| Compound | Space group | System | Theory | Remark | Result |
|---|---|---|---|---|---|
| formation of Mo(CO)4* and NH3* from Mo(NH3)(CO)4* on the Mo/N-terminated (001) facet of β-phase Mo2N | - | - | harmonic transition-state theory on rev-vdW-DF2 | this method missed its lab check on barriers; only an estimate, as no saddle converged | log10 of the forward rate constant in s⁻¹ at 200 °C 6.6; log10 of the forward rate constant in s⁻¹ at 300 °C 7.7; log10 of the forward rate constant in s⁻¹ at 400 °C 8.5 |
| free-standing (011) slab of polar orthorhombic (Pca21) ZrO2 with 8 cation layers | - | polar along c, each face carrying 1 NH in place of 1 O per 38 Å² | HSE06 on r²SCAN+rVV10 geometries | not checked against measurements; it may have no barrier to the lower form; sensitive to the arrangement of H; only metastable; the k-mesh can miss a band edge | electron affinity from the bulk CBM at the positive polar surface 0.70 eV; electron affinity (EA) based on the bulk conduction band edge, on the face with negative polarisation charge 1.87 eV |
| beta-trisilicon tetranitride | P63/m, #176 | As atom occupying a Si lattice site (AsSi), q = -3, As relaxed into a vacancy–As_i-like complex, phonon–electron scattering omitted, n_def = 1 × 10^20 cm^-3 | PBEsol (partly with r²SCAN force constants) + T-matrix and Boltzmann transport | the same calculation in r2SCAN missed its lab check on dopants that give free carriers; the defect's scattering is probably a little low; this method makes the pure crystal's conductivity far too high | ⟨τ_ph-def⁻¹⟩ at 2 THz (IFC perturbation only) 2.2 ns⁻¹; ⟨τ_ph-def⁻¹⟩ at 3 THz (IFC perturbation only) 32 ns⁻¹; ⟨τ_ph-def⁻¹⟩ at 4 THz (IFC perturbation only) 160 ns⁻¹; ⟨τ_ph-def⁻¹⟩ at 6 THz (IFC perturbation only) 220 ns⁻¹; ⟨τ_ph-def⁻¹⟩ at 8 THz (IFC perturbation only) 240 ns⁻¹; ⟨τ_ph-def⁻¹⟩ at 12 THz (IFC perturbation only) 200 ns⁻¹ |
| titanium carbosilicide | P63/mmc, #194 | Na atom occupying a Si lattice site (NaSi) | r2SCAN | - | partial charge on sodium from Bader analysis 0.69 e; magnetic moment on the Na atom 0.1 Bohr magnetons; Ω_rel 7.9 Å3; minimum Na-Ti distance 2.80 angstrom; minimum Na-Si distance 3.02 angstrom; minimum Na-C distance 3.61 angstrom |